Simulation summary

Formula, System, Functional, Remark, Ground-state intrinsic atomic orbital charge q_IAO of Zn [e]
a-Al2O3/a-In3GaZn2O8 stack, "Zn atom (bonded to 3 O at 1.92 to 2.06 Å, 1 Zn at 2.44 Å and 1 In at 2.95 Å; 1.5 Å from the defect's centre; 5.4 Å into the amorphous In3GaZn2O8 from the interface) at an O vacancy (charge 0; 5.2 Å into the amorphous In3GaZn2O8 from the interface) in a stack", HSE, one small model of the interface, 1.27